Simulation summary

[r²SCAN] CoNiP (space group Pnma): electron occupation of the 3d subshell per cobalt atom = 8.0, centroid of the occupied Co 3d PDOS (EF = 0) = -1.84 eV, electron occupation of the 3d subshell per nickel atom = 8.8, centroid of the occupied Ni 3d PDOS (EF = 0) = -2.98 eV, electron occupation of the 3p subshell per phosphorus atom = 3.8, centroid of the occupied P 3p PDOS (EF = 0) = -6.05 eV